Simulation summary

A surface Ru atom (bonded to 9 Ru, and to O and C of the adsorbate; level with the adsorbate-free surface's top heavy atom; one of 2 alike) beside the adsorbed product of the step W(CO)5* → W(CO)4* + CO* (earlier: W(CO)6 dissociates at its bond to CO) on bare Ru(0001) slab (surface coverage 0.99 nm⁻²) was studied in r2SCAN+rVV10 (remark: the product may have lower forms), where its shortest Ru–Ru bond equals 2.59 Å, its maximum bond distance r_max(Ru–Ru) equals 2.74 Å, its Ru–O(ads) bond length equals 2.19 Å and its Ru–C(ads) bond length equals 2.52 Å.